With r²SCAN, we obtain for amorphous Ti35Al15N50 (spin-unpolarized, bonds defined by d ≤ r_cov(A) + r_cov(B) + 0.45 Å) (remark: a learned potential made the glass) a mean d(Al-Al) of 2.73 angstrom, a ⟨d(Al–N)⟩ of 1.91 angstrom, a ⟨d(Al–Ti)⟩ of 2.96 angstrom, a ⟨d(N–Ti)⟩ of 2.10 angstrom and a mean d(Ti-Ti) of 3.05 angstrom.